Ca2RuCoSn4 (Amm2), +0.5% equibiaxial strain in (001) by r2SCAN → D(E) averaged from about 0.2 eV below to about 0.2 eV above EF 0.489 states/eV per atom, energy relative to the unstrained structure 0.603 meV per atom, mean in-plane stress (negative in compression) 0.872 GPa
Co3Ag2Cu (C2/m) by EAM (force field) → Voigt–Reuss–Hill shear modulus 41.22 GPa, modulus of elasticity (Hill average) 112.9 GPa, Voigt-Reuss-Hill Poisson ratio ν_VRH 0.369, longitudinal wave speed cL in a polycrystal 4.614 km s⁻¹, transverse sound velocity vt of the polycrystalline aggregate 2.101 km s⁻¹, Debye characteristic temperature from elastic data 296.0 K